compound & space group & case & functional & remark & atomic spin population (Voronoi partitioning) [electrons] \\
\hline
Si & - & aluminum-platinum pair (Al$_{Si}$–Pt$_{Si}$), charge 0, spin 1/2, about C1 symmetry, nucleus: Pt with 3 Si at 2.34 to 2.35 Å and 1 Al at 2.44 Å, part of the defect, 2.35 Å from the atom with the most spin & DD-PBE0 on HSE06 geometries & - & 0.176 \\
monoclinic HfO$_2$ & P2$_1$/c, monoclinic & interstitial tantalum atom, charge -2, spin 1/2, about C1 symmetry, nucleus: Hf with 7 O at 2.03 to 2.24 Å, 5.23 Å from the atom with the most spin & DD-PBE0 on HSE06 geometries & this charge is never the stable one & 0.014 \\
4H-SiC & P6$_3$mc, hexagonal & substitutional nickel on the silicon site, 4H polytype, charge -1, spin 3/2, on the hexagonal site of Si, about C3v symmetry, nucleus: Si with 4 C at 1.85 to 1.90 Å, 3.08 Å from the atom with the most spin, mean of 3 alike & r2SCAN on HSE06 geometries & - & 0.015 \\
quartz (SiO$_2$) & P3$_2$21, trigonal & interstitial silver atom, charge +2, spin 1/2, about C2 symmetry, nucleus: Si with 4 O at 1.57 to 1.69 Å, 2.88 Å from the atom with the most spin, mean of 2 alike & r2SCAN on HSE06 geometries & - & -0.003 \\
β-Si$_3$N$_4$ & P6$_3$/m, hexagonal & carbon-hydrogen pair (C$_{Si}$–H$_{i}$), charge 0, spin 1/2, about Cs symmetry, nucleus: Si with 4 N at 1.72 to 1.80 Å, 2.93 Å from the atom with the most spin, mean of 2 alike & DD-PBE0 on HSE06 geometries & this charge is never the stable one & 0.022 \\
zinc-blende Si$_{0.5}$Ge$_{0.5}$ & F$\bar{4}$3m, cubic & silicon vacancy, an ordered alloy, charge +1, spin 1/2, about C3v symmetry, nucleus: Si with 4 Ge at 2.40 Å, 4.68 Å from the atom with the most spin, mean of 3 alike & r2SCAN on HSE06 geometries & sensitive to the k-mesh & -0.001 \\